First-principles data

With PBEsol, we obtain for ordered ZnS₀.₆Te₀.₄ (No. 5) (+1% uniaxial strain along [010]) a longest S bond length in the first coordination shell of 2.362 Å and a mean ε_trans of -0.363 %.